DFT results

near-interface Al-O bond (regular, non-defective) in the Al₂O₃/Ge(001) stack, 0.9 Å into the amorphous Al2O3 from interface 1, the upper (001) face of Ge against Al2O3, total charge 0, reaction: Al-O + HF → Al-F + H-O by DFT-HSE06 (remark: one path at one site in one model; the end is hardly a minimum; not checked against measurements) -> reaction energy (final less initial state) 1.03 eV
hydroxylated (1̄11) surface of monoclinic ZrO₂ with 4.5 bridging OH groups per nm², I atom (bonded to Zr of the surface; accepting 2 H bonds from O) of reacted HI (split into I (on Zr) and H (on O)), 0.75 nm⁻² coverage by r²SCAN ΔSCF on r²SCAN+rVV10 geometries (remark: not checked against measurements; other products may be lower) -> core-level I 3d5/2 binding-energy shift (relative to I bonded to H in gaseous HI) -3.86 eV, initial-state part of the I 3d5/2 shift (relative to I bonded to H in gaseous HI) -1.69 eV, final-state (screening) part of the I 3d5/2 shift (relative to I bonded to H in gaseous HI) -2.17 eV